DFT results

Calculations on Nb3Se2 [I4/mmm] with phonons alone in PBEsol, at 300 K, with spin-orbit coupling yield a phonon-limited electrical resistivity at 300 K including spin-orbit coupling of 24.75 μΩ·cm and an electron mean free path at 300 K including spin-orbit coupling of 7.9 nm.